With r2SCAN+rVV10, we obtain for a surface Cu atom (bonded to 9 Cu, and to C and Co of the adsorbate; 0.1 Å above the adsorbate-free surface's top heavy atom; one of 2 alike) beside the adsorbed product of the step CCTBA → CO* + C11H10Co2O5* (CCTBA dissociates at its Co-C bond) on pristine Cu(111) (surface concentration Γ = 1.14 nm⁻²) (remark: the product may have lower forms) a shortest Cu–Cu bond length of 2.50 Å, a longest Cu–Cu bond length of 2.59 Å, an interatomic distance of the Cu-C bond (substrate to adsorbate) of 2.19 Å and an interatomic distance of the Cu-Co bond (substrate to adsorbate) of 2.53 Å.